Calculations on the (0001) surface of Cr3N2 (space group R-3c) (ending in N over 3 Cr) with r²SCAN yield a tensile surface stress averaged over directions of -1.0 N/m.

With r2SCAN+rVV10, we obtain for monoclinic uranyl selenite(001) surface (space group P21/m) (Se termination above 2 O) a tensile surface stress averaged over directions of -0.5 N/m.

Calculations on a (011) slab of orthorhombic barium aluminum phosphide (Ba3Al2P4) (space group Pnma) (Ba termination above P) with r2SCAN+rVV10 yield a tensile surface stress averaged over directions of 0.3 N/m.

Calculations on pyrite-type GeN2(110) surface (space group Pa-3) (N termination above Ge2N2) with r²SCAN yield a tensile surface stress averaged over directions of -3.1 N/m.

With r²SCAN, we obtain for a (10-10) slab of hexagonal Au2Al2Sn intermetallic (space group P63/mmc) (half a plane of Sn termination above AuAl) a tensile surface stress averaged over directions of -1.0 N/m.

Calculations on monoclinic Sc6AsS5(010) surface (space group C2/m) (Sc2S2 termination above Sc2AsS) with r²SCAN yield a tensile surface stress averaged over directions of 1.1 N/m.

Calculations on a (100) slab of orthorhombic bismuth copper palladium sulfide (BiCuPdS3) (space group P212121) (Bi termination above half a plane of S, Bi, Cu, 2 Pd, Cu and 6 S) with r²SCAN yield a tensile surface stress averaged over directions of -0.1 N/m.

Calculations on 6-manganese tetraphosphide(010) surface (space group P-1) (MnP4 termination above MnP2) with r²SCAN yield a tensile surface stress averaged over directions of 0.6 N/m.